Formula & Space group & System & Method & Surface energy σ [J/m2] \\
\hline
GdBiCr2O6 & Pmc21 & (100) surface & r²SCAN & 0.93 \\